Simulation summary

crystal	symmetry	system	functional	remark	result
pyrite-type ZnSe2	Pa-3	electrons	r2SCAN+SOC	The undoped crystal's own electrons and holes change the coefficient by 10 μV/K or more up to 10¹⁸ per cm³ at 900 K, and the second set's often at heavier doping and lower temperature too. Those values hang on the gap, and on giving electrons and holes the same relaxation time. r2SCAN usually makes a gap too narrow. HSE06 gives these bands a gap of 1.64 eV	thermopower at 300 K for a doping level of 1e+18 cm⁻³ -573 μV/K; thermopower at 300 K for a doping level of 1e+19 cm⁻³ -376 μV/K; thermopower at 300 K for a doping level of 1e+20 cm⁻³ -189 μV/K; thermopower at 300 K for a doping level of 1e+21 cm⁻³ -60 μV/K
Rb2SrCr2O8 (rubidium strontium chromium oxide)	R-3m	n-type carriers	HSE06+SOC	-	thermopower at 300 K for a doping level of 1e+18 cm⁻³ -720 μV/K; thermopower at 300 K for a doping level of 1e+19 cm⁻³ -522 μV/K; thermopower at 300 K for a doping level of 1e+20 cm⁻³ -325 μV/K; thermopower at 300 K for a doping level of 1e+21 cm⁻³ -138 μV/K
RbErO2 (rubidium erbium oxide)	R-3m	valence-band holes	HSE06	-	thermopower at 300 K for a doping level of 1e+18 cm⁻³ 757 μV/K; thermopower at 300 K for a doping level of 1e+19 cm⁻³ 558 μV/K; thermopower at 300 K for a doping level of 1e+20 cm⁻³ 362 μV/K; thermopower at 300 K for a doping level of 1e+21 cm⁻³ 176 μV/K
Cu2In2SiS6	Cc	n-type carriers	r2SCAN+SOC	The undoped crystal's own electrons and holes change the coefficient by 10 μV/K or more up to 10¹⁸ per cm³ at 900 K, and the second set's often at heavier doping and lower temperature too. Those values hang on the gap, and on giving electrons and holes the same relaxation time. r2SCAN usually makes a gap too narrow. HSE06 gives these bands a gap of 1.69 eV	thermopower at 300 K for a doping level of 1e+18 cm⁻³ -302 μV/K; thermopower at 300 K for a doping level of 1e+19 cm⁻³ -129 μV/K; thermopower at 300 K for a doping level of 1e+20 cm⁻³ -37 μV/K